formula	space group	case	method	V/N [Å^3/atom]
tetragonal Pb3ZrO5	I4/mcm, no. 140	at p = 3 GPa	PBEsol	15.4
hexagonal CuInSn2	P-6m2, no. 187	-	MACE-MPA-0 (machine-learned potential)	24.4